| crystal | space group | case | method | remark | result |
|---|---|---|---|---|---|
| bixbyite indium sesquioxide | Ia-3, #206 | oxygen–titanium defect pair (O_i–Ti_In), minimum-energy configuration at every charge state | HSE | the supercell may bias an open shell's anisotropy; not checked against measurements | formation enthalpy change ΔHf of the defect (q = +2, EF = E_VBM) at -1.5% hydrostatic volumetric strain 52 meV; formation enthalpy change ΔHf of the defect (q = +2, EF = E_VBM) at +1.5% hydrostatic volumetric strain -54 meV; strain-induced change in formation energy of the defect in charge state +2 with the Fermi level at the valence band maximum, most favourable orientation, (001) biaxial strain of -2% 73 meV; strain-induced change in formation energy of the defect in charge state +2 with the Fermi level at the valence band maximum, most favourable orientation, (001) biaxial strain of +2% -53 meV; formation enthalpy change of the defect in charge state +2 with uniaxial loading along [110] to -1% strain, preferred orientation, Fermi energy at the valence-band edge 2 meV; formation enthalpy change of the defect in charge state +2 with uniaxial loading along [110] to +1% strain, preferred orientation, Fermi energy at the valence-band edge -35 meV |
| Langmuir–Hinshelwood step cyclo[C(CH2CH)CH(O)CHCHCHCH](a) + O(a) → cyclo[C(CHCH)CH(O)CHCHCHCH](a) + OH(a) over Ru(10-11) | - | - | harmonic transition-state theory on rev-vdW-DF2 | this method missed its lab check on barriers | lg(kf/s⁻¹) at 200 °C, site-normalised, unit coverages 0.4; lg(kf/s⁻¹) at 300 °C, site-normalised, unit coverages 2.7; lg(kf/s⁻¹) at 400 °C, site-normalised, unit coverages 4.3; log10 of the reverse rate constant in s⁻¹ at 300 °C, per site at unit coverages 2.0 |
| gas-phase DI channel e⁻ + RhClBr → 2e⁻ + RhBr⁺ + Cl | - | - | ωB97M-V//ωB97X-D3(BJ) | not checked against measurements | 0 K thermochemical threshold energy 11.76 eV |
| InGaZnO4 (amorphous) | - | O atom (bonded to 1 In, 1 Ga and 1 Zn at 1.83 to 2.17 Å) (the lower in coupling of 2 such), sample 4, generated by quenching, no defect introduced | r²SCAN with semicore states | such values missed their lab check; a learned potential made the glass | ¹⁷O quadrupolar coupling constant C_Q 3.32 MHz |
| amorphous Si3N4 with 4.3 NH2 and 4.3 NH per nm² | - | tricarbonyl(trimethylenemethane)ruthenium adsorbed on a full inhibitor layer of benzenethiol (bound by PhSH + NH2* → C6H5S* + NH3; 3.4 per nm²), less one molecule per cell,, 1.16 nm² cell | transition-state theory on HSE06-D3(BJ)//r²SCAN+rVV10 | not checked against measurements; one patch of a glass that a learned potential made; the slab has a lower form; with estimated vibrations | log10 of the rate coefficient for molecular desorption in s⁻¹ at 150 °C 12.0 |
| amorphous In-Ga oxide (In:Ga = 3:1) | - | In atom (bonded to 6 O; 2.81 Å from the defect) at an O vacancy holding two H (charge 0; as two H on metals; the missing O was bonded to 1 In and 2 Ga; nearest metals Ga at 1.9 Å, Ga at 2.0 Å, In at 2.3 Å, In at 3.2 Å and Ga at 3.2 Å) | r²SCAN | not checked against measurements; a learned potential made the glass; with the core hole its sign may differ | initial-state contribution to the In 1s binding energy shift from the average over In atoms in the defect-free film 0.39 eV; ΔEB(In 1s, initial state) with respect to the same site in the defect-free cell 0.14 eV |
| Nb at the bcc Mo Σ19 (116)[1-10] symmetric tilt boundary | - | most stable site, solute coverage of 1 atom per 0.61 nm² | r²SCAN | - | distance between the niobium solute and its closest molybdenum neighbor 2.62 Å; Bader charge of the Nb solute 0.82 e; Nb solute Voronoi volume 20.2 Å3 |
| HfBr3 on the mixed hafnium/nitrogen-terminated HfN (100) surface | - | - | rev-vdW-DF2 | this method missed its lab check on binding energies | ΔG of adsorption at 200 °C and a pressure of 10 Pa, harmonic adsorbate model -2.77 eV; ΔG of adsorption at 300 °C and a pressure of 10 Pa, harmonic adsorbate model -2.48 eV; ΔG of adsorption at 400 °C and a pressure of 10 Pa, harmonic adsorbate model -2.19 eV |
| CH3CH(CH3)CH3(ads) on Al-terminated CuAl2(001), θ phase | - | - | r²SCAN+rVV10//rev-vdW-DF2 | the same calculation in rev-vdW-DF2 missed its lab check on binding energies | ΔG of adsorption at 200 °C and a pressure of 10 Pa, harmonic adsorbate model 0.75 eV; ΔG of adsorption at 300 °C and a pressure of 10 Pa, harmonic adsorbate model 0.96 eV; ΔG of adsorption at 400 °C and a pressure of 10 Pa, harmonic adsorbate model 1.17 eV |
| ordered Hf0.5Zr0.5O2 | Pc, #7 | aluminum at the zirconium position (Al_Zr), polar orthorhombic phase, Hf and Zr in alternate (001) planes, charge 0, spin 1/2, about C1 symmetry, nucleus: O with 1 Al at 1.99 Å, 1 Zr at 2.04 Å and 1 Hf at 2.15 Å, 2.45 Å from the atom with the most spin | DD-PBE0 on HSE06 geometries | a lower, rearranged state exists | ¹⁷O A_iso -20.9 MHz; ¹⁷O dipolar hyperfine coupling T (A∥ = a_iso + 2T) -19.9 MHz; ¹⁷O NQCC -1.49 MHz; ∫(ρ↑ − ρ↓) dV over the atom's Voronoi cell 0.117 electrons |
| dissociation of gaseous CH2Cl⁺ into CH2 and Cl⁺ | - | - | ωB97M-V//ωB97X-D3(BJ) | not checked against measurements | energy change on dissociation at 0 K 8.42 eV |
| methyl-functionalized amorphous SiO2 (model of SiOCH) with 2.8 Si-CH3/nm² and 1.4 OH/nm² | - | reaction AlH3(NMe3) → AlH3* + NMe3 (AlH3(NMe3) = trihydrido(trimethylamine)aluminium), in-plane cell area 1.45 nm² | r²SCAN+rVV10 | not checked against measurements; one patch of a glass that a learned potential made; the slab may have a lower form | reaction energy with the products still adsorbed, referenced to the separated reactants -0.08 eV; ΔE_rxn (separated reactants → separated products) 0.44 eV; gaseous product desorption energy 0.53 eV |
| Cu_i in amorphous W50Si20N30 | - | initial guess: largest voids, structure relaxed, mean across sites | r²SCAN | a learned potential made the glass | Cu Bader charge at the local minimum -0.02 e; V_Bader(Cu) at the energy minimum 11.2 Å3; magnetic moment on Cu at its relaxed site 0.0 Bohr magnetons; shortest Cu–X distance (X = any atom), relaxed geometry 2.15 Å |
| non-crystalline In–Ga–Zn oxide with [In]:[Ga]:[Zn] = 4:1:1 | - | O atom (bonded to 2 In and 2 Zn; 2.77 Å from the defect) at interstitial H (charge -1; as H on metal; nearest metals In at 1.9 Å, In at 2.2 Å, In at 2.5 Å, In at 2.6 Å and Zn at 3.2 Å) | LAK on r²SCAN geometries | such values missed their lab check; a learned potential made the glass; usually not the lowest form at this charge; includes a lasting rearrangement of the glass; the sign means little, as η is near 1 | ¹⁷O quadrupolar coupling constant C_Q 2.27 MHz |
| wolfram (W) | Im-3m, #229 | Br–vacancy complex, exposed to HBr and H2 at 1 bar each, equilibrium vacancy population, compound formation suppressed | r²SCAN+rVV10 on rescaled r²SCAN geometries | not checked against measurements | log10 of the equilibrium concentration of dissolved Br in atoms per host atom at 100 °C -75.9; log10 of the equilibrium concentration of dissolved Br in atoms per host atom at 400 °C -43.9; log10 of the equilibrium concentration of dissolved Br in atoms per host atom at 800 °C -29.0 |
| amorphous In-Ga-Zn oxide (In:Ga:Zn = 2:1:1) | - | O atom (bonded to 2 In and 1 Zn; 3.33 Å from the defect) at an O vacancy (charge 0; the missing O was bonded to 4 In; nearest metals In at 1.9 Å, In at 2.2 Å, In at 2.6 Å, In at 2.7 Å and Zn at 3.2 Å) | r²SCAN | not checked against measurements; a learned potential made the glass; with the core hole its sign may differ | initial-state contribution to the O 1s binding energy shift from the average over O atoms in the defect-free film -0.48 eV; ΔEB(O 1s, initial state) with respect to the same site in the defect-free cell 0.07 eV |
| carborundum (SiC) | P63mc, #186 | substitutional Al on the Si site at a pure-edge threading dislocation (b = a), 4H, Burgers vector b = 1/3⟨11-20⟩, dislocation line ∥ [0001], (1-100) glide plane, most stable core found, one defect every 10.1 Å along the dislocation | dielectric-dependent r²SCAN hybrid on r²SCAN geometries | the same calculation in r2SCAN missed its lab check in Si; may not be converged with the cell's size; a better reconstructed core would probably bind less | binding energy to the dislocation in charge state -1 (positive = attractive) 1.24 eV |
| wurtzite AlN alloyed with In at 41.7% of the cation sites | - | fully relaxed, single Al28In20N48 SQS, single domain | r²SCAN+rVV10 | not checked against measurements | C11 310 GPa; C12 127 GPa; C13 104 GPa; C33 320 GPa; C44 82 GPa |
| electron-attachment-induced fragmentation of vapor-phase SiBrI3 into SiI3⁻ and neutral Br | - | - | r²SCAN-D4//ωB97X-D3(BJ) | not checked against measurements | 0 K thermochemical threshold energy 0.42 eV |
| isolated Cl⁰–Ta⁰ atom pair | - | classical trajectories on the repulsive branch of the lowest potential curve found, at the stated c.m. energy | scalar-relativistic ωB97M-V | not checked against measurements | σm at 100 eV 4.15 Å²; σm at 300 eV 2.56 Å²; σm at 1000 eV 1.35 Å²; σm at 3000 eV 0.698 Å² |
| OH-terminated m-HfO2(-111) (terminal OH: 2.3 nm⁻², bridging OH: 2.3 nm⁻²) | - | C atom (in C8H13HfO; bonded to 3 C and Hf) of the adsorbed product of the step O-H* + Hf(MeCp)2Me(OMe) → O-Hf(MeCp)Me(OMe)* + MeCpH, surface coverage 0.76 nm⁻² | r²SCAN+rVV10 | the product may have lower forms | minimum C–C bond length 1.41 Å; d_max(C–C) 1.49 Å; bond length d(C-Hf) 2.59 Å; height above the topmost non-hydrogen atom of the adsorbate-free surface 2.7 Å |
| gallium(III) nitride (GaN) | P63mc, #186 | Ga-site Mg at a c-type TSD, [0001] Burgers vector, [0001] line, energetically preferred core among those found, defect–defect distance along the line 10.4 Å | r²SCAN | - | distance between Mg and its closest neighboring atom at the core, charge 0 2.04 Å; Löwdin atomic charge of Mg at the dislocation core (defect charge state 0) 1.64 e; distance of the lowest-energy site from the dislocation core centre, charge state 0 2.7 Å; excess Voronoi volume of its most stable site in the clean dislocation core, for charge state 0 2.4 % |
| gaseous AlH2(EtCp) | - | - | PBE0-D3(BJ) | - | minimum Al–C distance between the central atom and the ligands 2.229 Å; length of the longest bond between the Al center and a ligand C atom 2.311 Å; minimum Al–H distance between the central atom and the ligands 1.589 Å; length of the longest bond between the Al center and a ligand H atom 1.601 Å; net atomic charge of the central Al (IAO analysis) 0.84 e; Q_Bader(Al), central atom 2.27 e |
| tetraboron carbide (B4C) | Cm, #8 | nickel interstitial (Ni_i), chemical potentials referenced to the elemental phases | r²SCAN with HSE06 band edges | a lower state may be missing; not checked against measurements | formation energy for EF in the middle of the band gap 2.66 eV; equilibrium charge state for a mid-gap Fermi level 0.00 e |
| a regular O atom near the interface of HfO2/SiO2 on Si(001) | - | 2.2 Å into the amorphous SiO2 from interface 4, the lower (001) face of Si against SiO2, total charge +1, reaction: H in a bond of the channel → H on the interface's O | HISS + transition-state theory with a kT/h prefactor | one path at one site in one model; not checked against measurements | log10 of the ZPE-corrected forward rate constant in s⁻¹ at 125 °C -3.0; log10 of the ZPE-corrected forward rate constant in s⁻¹ at 400 °C 3.7; decadic logarithm of the ZPVE-corrected rate constant of the reverse reaction in s⁻¹ at 125 °C -2.8; decadic logarithm of the ZPVE-corrected rate constant of the reverse reaction in s⁻¹ at 400 °C 3.8 |
| gas-phase reaction NbHF4 → NbF3 + HF | - | - | ωB97M-V//PBE0-D3(BJ) | not checked against measurements; a ground state's spin is unsure | reaction enthalpy at 298 K 218.4 kJ/mol; reaction free energy at 298 K and 1 bar 169 kJ/mol; reaction free energy at 500 K and 1 bar 137 kJ/mol; reaction free energy at 700 K and 1 bar 105 kJ/mol |
| cobalt disilicide (CoSi2) | Fm-3m, #225 | freestanding 4.91-nm-thick (111)-oriented thin film, 48 atomic planes, both surfaces ending in Si 0.77 Å above the adjacent Co plane as cut | RPBE on rescaled r²SCAN geometries | - | electronic density of states at the Fermi energy, N(EF) 0.410 states/(eV atom) |
| the gas-phase dissociation TiCl3(NMe2) → TiCl2(NMe2) + Cl | - | - | ωB97M-V//ωB97X-D3(BJ) | not checked against measurements | bond dissociation energy at 0 K 3.93 eV |
| Rh_i in amorphous Si3N4 | - | averaged over cells with only the lowest-energy site of each counted | r²SCAN+rVV10 on r²SCAN geometries | not checked against measurements; a learned potential made the glass; the guest binds to a flaw of the glass in some cells; charge or spin leaves the guest in some cells; inside a band | trap level Et − Ev (3+/2+) -0.24 eV |
| (30-31)[1-210] symmetrical tilt boundary in hexagonal close-packed rhenium | - | - | PBEsol + Landauer transport | the same calculation in r2SCAN missed its lab check; may depend on the cell's size | RA 1.03 fΩ m²; R̄ 54.4 %; specific Landauer conductance (per unit area) 0.5287 ×10¹⁵ S/m² |
| 2H-phase MoTe2 (P63/mmc) with 3.12% Nb-for-Mo substitution (dopant concentration 4.1×10²⁰ cm⁻³) | - | bulk layered structure, periodically repeated neutral impurities, r2SCAN+rVV10 lattice of the pure host, spin-orbit coupling not included | TASK on r²SCAN+rVV10 geometries | not checked against measurements | cell volume times rms matrix element of the dopant potential between valence states separated by 0.89 Å⁻¹ and lying 0.13 eV from the band edge 40 eV Å³ |
| free-standing (101) slab of tetragonal (P42/nmc) ZrO2 with 8 cation layers | - | 4 oxygen per 45 Å² of each face exchanged for 2 fluorine apiece, indices for lattice parameters 3.6, 3.6 and 5.2 Å | r²SCAN+rVV10 | not checked against measurements; it may have no barrier to the lower form; only metastable | cation layer 1–2 spacing change vs. bulk (layer 1 on the higher-E_vac side) 4.5 %; cation layer 2–3 spacing change vs. bulk (layer 1 on the higher-E_vac side) 0.8 %; cation layer 3–4 spacing change vs. bulk (layer 1 on the higher-E_vac side) 0.2 %; cation layer 4–5 spacing change vs. bulk (layer 1 on the higher-E_vac side) 0.1 %; cation layer 5–6 spacing change vs. bulk (layer 1 on the higher-E_vac side) 0.5 %; cation layer 6–7 spacing change vs. bulk (layer 1 on the higher-E_vac side) 1.0 % |